Computed values

## the first intermediate in the aqueous cleavage of the B-N bond of B(NH2)(OH)-NHB(NH2)2 (a cluster model of boron nitride) by water (helped by H3PO4), 3 further explicit waters, etchant at 1 mol/L, associative path; at this point: adduct
B3LYP-D4/C-PCM results
B–N distance to the leaving group: 1.500 Å

## CH3CC* → CH2CC* + H* on Hf/N-terminated HfN(100)
r2SCAN+rVV10//rev-vdW-DF2 results
remark: the same calculation in rev-vdW-DF2 missed its lab check
reaction barrier measured from the adsorbed reactant: 1.01 eV

## α-cristobalite SiO2(101) with 4.9 F atoms per nm², etch step (*O)2SiF2 + F(g) → (*O)SiF3 + *O• (F• breaking the Si-O back bond, from the Si side; once the site has reacted with 1 HF), 1.63 nm² supercell
RPBE//r2SCAN+rVV10 results
remark: not checked against measurements; a structure isn't fully relaxed
adsorption energy of the unreacted molecule (negative = exothermic): -0.21 eV

## non-crystalline InGaZnO4 formed by cooling at 3 kelvin per picosecond, O atom (bonded to 2 Ga and 1 Zn; 3.39 Å from the defect) at interstitial H (charge +1; as a hydroxyl; nearest metals Ga at 2.2 Å, Zn at 2.4 Å, Zn at 2.4 Å, Zn at 2.5 Å and In at 2.7 Å)
HSE06 on r2SCAN geometries results
remark: such values missed their lab check; a learned potential made the glass
electric quadrupole coupling constant C_Q of the O-17 nucleus: 5.31 MHz

## Ni-for-Ti substitutional defect at the coincidence heterointerface between C54 TiSi2(001) and two stacked graphene sheets, area per solute 0.59 nm², surface cells matched 1:4, θ = 0.1°, ε_graphene = -2.8% and -3.4%, a < b < c convention
r2SCAN+rVV10 results
remark: not checked against measurements; an idealized interface, with no sites tried inside the graphene
impurity segregation energy at the most favourable site with respect to a substitutional lattice site in bulk TiSi2 (negative = exothermic): -1.48 eV

## F/NH-terminated β-Si3N4(0001) (6.0 F/nm², 6.0 NH/nm²), etch step (*N)SiF3 + HCl(g) → *NH + SiClF3(g) (HCl breaking the last Si-N back bond; once the site has reacted with 2 HF), cell area 1.50 nm²
rev-vdW-DF2//r2SCAN+rVV10 results
remark: r2SCAN+rVV10 missed its lab check on barriers
activation energy from the adsorbed state: 1.25 eV
transition-state energy minus the sum of the isolated reactant energies: 0.99 eV
reverse barrier from the adsorbed products: 1.56 eV

## CoSi (space group No. 198), B_i, B at its preferred site, with 3 Si and 4 Co in its coordination shell
r²SCAN results
partial charge on boron from Bader analysis: -1.52 e
B Bader volume: 9.0 Å³

## uncovered (111) face of platinum, C atom (in C11H10Co2O5; bonded to O and Co, and to Pt of the surface; one of 3 alike) of the adsorbed product of the step CCTBA → CO* + C11H10Co2O5* (CCTBA dissociates at its Co-C bond), surface concentration Γ = 0.94 nm⁻²
r2SCAN+rVV10 results
remark: the program warned about the relaxation's electronic state; the product may have lower forms
bond distance R(C–O): 1.17 Å
bond distance R(C–Co): 1.97 Å
C–Pt(surf) bond length: 1.96 Å
height h above the top non-H atom of the adsorbate-free slab: 2.1 Å

## elementary step c-(CH(O)CHCHCHCHCH)* → C6H6* + O* over Ir(100)
r2SCAN+rVV10//rev-vdW-DF2 results
remark: not checked against measurements
ΔE of reaction with adsorbates at infinite separation: -1.18 eV

## 4H-SiC(0001), with one H on each top Si atom, after replacing 1.0 H per nm² by Cl, 0.98 nm² cell
r2SCAN+rVV10 results
remark: from a provisional projection; on the hexagonally stacked one of this polytype's two terraces
back-bond strength as mean ICOHP before modification, Si–C bonds that stay intact at surface Si bonding to 1 added Cl: -7.02 eV
mean ICOHP of the intact Si–C back bonds after modification, for surface Si bonded to 1 added Cl: -7.22 eV

## N vacancy with 2 H atoms added near the interface between Si3N4 and the polar faces of GaN, interface 1 between GaN (Ga face, (0001)) and amorphous Si3N4, 5.1 Å into the Si3N4
HSE results
remark: one site in one model; includes a wider rearrangement of the stack; the passivant doesn't stay bonded at the defect; not checked against measurements
binding energy (positive if bound) relative to 2 separate atoms of interstitial H 1.8 Å into the amorphous Si3N4 (Fermi level at mid-gap of GaN): -2.64 eV
binding energy (positive if bound) relative to 2 separate atoms of interstitial H 1.8 Å into the amorphous Si3N4 (Fermi level at the CBM of GaN): -0.54 eV

## amorphous indium-zinc oxide (1:5 In:Zn), 11 O atoms (those within 4 Å of the defect) at an O vacancy (charge +2; the missing O was bonded to 1 In and 3 Zn; nearest metals Zn at 2.4 Å, Zn at 2.5 Å, Zn at 2.7 Å, Zn at 3.1 Å and In at 3.1 Å)
r²SCAN results
remark: not checked against measurements; a learned potential made the glass; includes a lasting rearrangement of the glass; without the cell's charged background, about 0.2 eV higher per unit of positive charge
average initial-state O 1s core-level binding energy shift relative to the same atoms in the defect-free structure: 0.24 eV

## Ta at the Σ7 (321)[-111] symmetric tilt grain boundary in fcc Rh, most stable site, one solute atom per 0.81 nm²
r²SCAN results
d_min(Ta-Rh) at the Ta solute: 2.63 Å
q_Bader of the Ta solute: 1.62 e
Voronoi volume of the Ta solute: 14.8 Å³

## reaction 2 Ni(acac)2(g) + 7 AlI3(g) + 13/2 H2(g) → Ni2Al3(s) + 4 Al(acac)I2(g) + 13 HI(g), acac: acetylacetonate
ωB97M(2) with measured sublimation enthalpies and rev-vdW-DF2's formation energy of the solid results
remark: the same calculation in ωB97M-V missed its lab check
change in enthalpy on reaction, ΔH, at 298 K: 0.31 eV

## amorphous gallium-zinc oxide (2:1 Ga:Zn), Ga atom (bonded to 4 O; 2.52 Å from the defect) at an O vacancy holding one H (charge +1; as H on metal; the missing O was bonded to 2 Ga and 1 Zn; nearest metals Ga at 1.9 Å, Zn at 2.0 Å, Ga at 2.5 Å, Ga at 2.5 Å and Zn at 3.5 Å)
r²SCAN results
remark: such values missed their lab check; a learned potential made the glass; includes a lasting rearrangement of the glass
⁷¹Ga quadrupolar coupling constant C_Q: 13.3 MHz
electric field gradient asymmetry parameter: 0.26

## F-terminated m-HfO2(-111) (18.3 F nm⁻²), N atom (bonded to 2 C and Si) of intact adsorbed SiH3(NiPr2), surface concentration Γ = 0.76 nm⁻²
PBEsol ΔSCF on r2SCAN+rVV10 geometries results
remark: not checked against measurements; the surface is metastable, as it has a lower form; a bond of the surface opens
N 1s core-level shift with respect to gaseous SiH3(NiPr2) (its N bound to 2 C and Si): 0.20 eV